First-principles data

C8H12O4 (space group P-1, #2) / vdW-DF-cx / calculated band-gap energy 3.06 eV